Calculated properties

Task: estimate the LDA result for a (100)-cut slab of HfWO4 (hafnium tungsten oxide) (approximately 10 Å in thickness, {110}-oriented in the parent tetragonal frame, selenium in place of the outermost oxygen).
Answer: density of states N(E) averaged over approximately EF ± 0.2 eV 0.477 states/eV per atom

Task: estimate the PET-MAD-S 1.6 (machine-learned potential) result for a neutral Zn vacancy in WPt6Zn [P4/mmm] (32-atom cell, from the pure elements).
Answer: defect formation energy 2.01 eV